{"compound": "the aqueous cleavage of the Si-Si bond of Si(OH)3-SiH2SiH3 (a cluster model of silicon) by water", "system": "3 further explicit waters, in pure water, associative path", "method": "ωB97M-V/SMD//B3LYP-D4", "remark": "this method missed its lab check", "electronic energy of the post-reactive complex measured from the reactants at infinite separation [kJ/mol]": -137.6}
{"compound": "aqueous-phase oxidation of GeH(OH)2-SiH3 (a model cluster for SiGe) with H2SO5 at the Ge-Si bond", "system": "stepwise oxidation mechanism, with 3 additional explicit waters, etchant as a preformed complex at 1 M", "method": "ωB97M-V/SMD//B3LYP-D4", "remark": "this method missed its lab check", "electronic energy of the post-reactive complex measured from the reactants at infinite separation [kJ/mol]": -513.4}
{"compound": "Si-O bond rupture in the Si(CF3)(OH)2-OSiH3 model cluster by acid hydrolysis with H3O⁺(aq), representing a low-k film or a silane monolayer", "system": "plus 3 explicit H2O, etchant conc. 1 M, proceeding associatively", "method": "ωB97M-V/SMD//B3LYP-D4", "remark": "this method missed its lab check; probably too high, as the hydronium must stay beside the bond", "electronic energy of the post-reactive complex measured from the reactants at infinite separation [kJ/mol]": -14.6}
{"compound": "the aqueous cleavage of the Al-O bond of AlF2(H2O)-OAl(OH)2(H2O) (a cluster model of Al2O3) by water", "system": "3 further explicit waters, in pure water, hydrolysis", "method": "ωB97M-V/SMD//B3LYP-D4", "remark": "this method missed its lab check; includes the metal's uptake of water; the metal may hold too few waters; forms with a further bridge, which can be much lower, were left out", "electronic energy of the post-reactive complex measured from the reactants at infinite separation [kJ/mol]": -89.3}
{"compound": "the aqueous cleavage of the Ge-Ge bond of Ge(OH)3-GeH3 (a cluster model of germanium) by water (helped by NH3)", "system": "3 further explicit waters, etchant at 1 mol/L, associative path", "method": "ωB97M-V/SMD//B3LYP-D4", "remark": "this method missed its lab check", "electronic energy of the post-reactive complex measured from the reactants at infinite separation [kJ/mol]": -32.1}
{"compound": "the aqueous oxidation of the Si-Si bond of SiF3-SiH3 (a cluster model of silicon) by H2O2 with NH3", "system": "3 further explicit waters, etchant at 1 mol/L, its parts already together, multistep oxidation", "method": "ωB97M-V/SMD//B3LYP-D4", "remark": "this method missed its lab check", "electronic energy of the post-reactive complex measured from the reactants at infinite separation [kJ/mol]": -655.9}
{"compound": "HF-mediated scission of the Si–O bond of Si(CH2OH)(OH)2-OSiH3, a cluster model of a low-κ film or a silane monolayer, in water", "system": "plus 3 explicit H2O, etchant conc. 1 M, proceeding associatively", "method": "ωB97M-V/SMD//B3LYP-D4", "remark": "this method missed its lab check", "electronic energy of the post-reactive complex measured from the reactants at infinite separation [kJ/mol]": -48.4}
{"compound": "water attack on cluster-modeled SiGe (Si(OH)F2-GeH3) with Si-Ge bond rupture in aqueous solution", "system": "pure water, 3 explicit water molecules added, via the associative pathway", "method": "ωB97M-V/SMD//B3LYP-D4", "remark": "this method missed its lab check", "electronic energy of the post-reactive complex measured from the reactants at infinite separation [kJ/mol]": -124.3}
{"compound": "aqueous Al(NH2)2(NH3)-NHAl(NH2)2(NH3) + F⁻ reaction (Al–N cleavage, AlN cluster model)", "system": "with 3 extra explicit water molecules and 1 M etchant, route where the new group first attaches to the metal", "method": "ωB97M-V/SMD//B3LYP-D4", "remark": "this method missed its lab check; includes the metal's uptake of water; the metal may hold too few waters; forms with a further bridge, which can be much lower, were left out", "electronic energy of the post-reactive complex measured from the reactants at infinite separation [kJ/mol]": -232.0}
{"compound": "the aqueous cleavage of the Si-Ge bond of Si(OH)3-Ge(SiH3)3 (a cluster model of SiGe) by F⁻", "system": "3 further explicit waters, etchant at 1 mol/L, associative path", "method": "ωB97M-V/SMD//B3LYP-D4", "remark": "this method missed its lab check", "electronic energy of the post-reactive complex measured from the reactants at infinite separation [kJ/mol]": -123.1}